First-principles data

adsorbed Ni(CH2CHCH) on Si-terminated NiSi2(111) was studied in rev-vdW-DF2, where its Bader net charge Q_ads equals -1.52 e, its ΔΦ (after minus before adsorption) at one adsorbate per 1.15 nm² equals -0.34 eV and its highest adsorbate normal-mode frequency (harmonic approximation) equals 3014 cm^-1. Within rev-vdW-DF2, Ni(111) with adsorbed CH2C(C)C is found to have a Bader net charge Q_ads of -0.77 e, a ΔΦ (after minus before adsorption) at one adsorbate per 0.85 nm² of -0.43 eV and a highest adsorbate normal-mode frequency (harmonic approximation) of 3160 cm^-1. Within rev-vdW-DF2, AlCpI adsorbed on Al/Sc-terminated Al3Sc(111) is found to have a Bader net charge Q_ads of -0.56 e, a ΔΦ (after minus before adsorption) at one adsorbate per 1.16 nm² of -0.54 eV and a highest adsorbate normal-mode frequency (harmonic approximation) of 3154 cm^-1. CCHCHC adsorbed on Rh(111) was studied in rev-vdW-DF2, where its Bader net charge Q_ads equals -0.60 e, its ΔΦ (after minus before adsorption) at one adsorbate per 1.01 nm² equals -0.47 eV and its highest adsorbate normal-mode frequency (harmonic approximation) equals 3074 cm^-1. HfCl4 adsorbed on an α-cristobalite SiO2(101) slab carrying 4.9 Si-H per nm² (molecular adsorption, coverage 0.61 nm⁻²) was studied in r2SCAN+rVV10, where its sum of the net atomic Bader charges over the adsorbate equals 0.01 e and its vacuum energy level shift on adsorption equals 0.07 eV. Within r2SCAN+rVV10, HNMe2 adsorbed on a free sheet of graphene (molecular adsorption, coverage 0.77 nm⁻²) is found to have a sum of the net atomic Bader charges over the adsorbate of 0.01 e and an adsorbate-induced work function change of -0.29 eV. Within rev-vdW-DF2, SiF2 adsorbed on Si-terminated C54-TiSi2(111) precovered with 17.6 Si per nm² (1.36 nm² cell) (remark: the surface itself rearranges; the layer rearranges into a lower form than its reference; the layer has a lower arrangement that the search missed; the search may have missed a lower arrangement of the layer) is found to have a Bader net charge Q_ads of -0.09 e, a change in work function due to adsorption of 0.35 eV and a highest adsorbate normal-mode frequency (harmonic approximation) of 852 cm^-1. CH2CH adsorbed on Si-terminated tetragonal MoSi2(112) was studied in rev-vdW-DF2, where its Bader net charge Q_ads equals -0.68 e, its ΔΦ (after minus before adsorption) at one adsorbate per 1.24 nm² equals -0.16 eV and its highest adsorbate normal-mode frequency (harmonic approximation) equals 3092 cm^-1. HNEt2 adsorbed on bare Ir(111) (molecular adsorption, coverage 0.98 nm⁻²) was studied in r2SCAN+rVV10, where its sum of the net atomic Bader charges over the adsorbate equals 0.21 e and its adsorbate-induced work function change equals -1.47 eV. Ru(0001) with adsorbed CCHCH2CHCCH2CH2CHO was studied in rev-vdW-DF2, where its Bader net charge Q_ads equals -1.36 e, its ΔΦ (after minus before adsorption) at one adsorbate per 1.02 nm² equals -0.88 eV and its highest adsorbate normal-mode frequency (harmonic approximation) equals 3012 cm^-1. Within r2SCAN+rVV10, W(CO)6/Mo(110), clean surface (molecular adsorption, coverage 0.89 nm⁻²) (remark: partly dissociated, with a bond stretched by over 18%) is found to have a sum of the net atomic Bader charges over the adsorbate of -3.18 e and an adsorbate-induced work function change of 0.29 eV. H2O on bare alpha-Al2O3(0001) (molecular adsorption, coverage 0.73 nm⁻²) was studied in r2SCAN+rVV10, where its sum of the net atomic Bader charges over the adsorbate equals 0.01 e and its vacuum energy level shift on adsorption equals -0.38 eV. Within r2SCAN+rVV10, adsorbed C2H2 on an unsupported MoS2 monolayer (molecular adsorption, coverage 0.72 nm⁻²) (remark: some Bader basins are ill defined) is found to have a sum of the net atomic Bader charges over the adsorbate of 0.01 e. MoF6(ads) on bare cubic-phase TaN(100), distorted (molecular adsorption, coverage 0.65 nm⁻²) was studied in r2SCAN+rVV10 (remark: the thin slab distorts; the surface is metastable, as it has a lower form; at best metastable, as a reacted form is lower in r2SCAN+rVV10), where its sum of the net atomic Bader charges over the adsorbate equals -1.90 e and its adsorbate-induced work function change equals 1.43 eV. Within rev-vdW-DF2, AlCl4 adsorbed on Al-terminated Al3Ta(110) is found to have a Bader net charge Q_ads of -1.87 e, a ΔΦ (after minus before adsorption) at one adsorbate per 1.4 nm² of 0.57 eV and a highest adsorbate normal-mode frequency (harmonic approximation) of 306 cm^-1. Within r2SCAN+rVV10, MoF6 on NH2/NH-covered amorphous Si3N4 (4.3 and 4.3 per nm², respectively) (molecular adsorption, coverage 0.86 nm⁻²) (remark: the gap nearly closes, so it's sensitive to the cell and method; one small patch, and a learned potential made the glass; the surface is metastable, as it has a lower form; at best metastable, as a reacted form is lower in r2SCAN+rVV10) is found to have a sum of the net atomic Bader charges over the adsorbate of -0.38 e and a vacuum energy level shift on adsorption of 1.04 eV.